DFT results

We ran r2SCAN meta-GGA on W diffusion along the Σ3 (110) twist grain boundary in bcc Mo (remark: this method missed its lab check) and found that its ΔE<sub>sub</sub> of W relative to the most stable W state there is 0.00 eV and its E(W_Mo + V_Mo pair) − E(most stable W state there) is 2.72 eV.
We ran RPBE on W diffusion along the Σ7 (0001) twist grain boundary in hcp Ru (remark: the same calculation in r2SCAN missed its lab check) and found that its ΔE<sub>sub</sub> of W relative to the most stable W state there is 0.00 eV and its E(W_Ru + V_Ru pair) − E(most stable W state there) is 1.69 eV.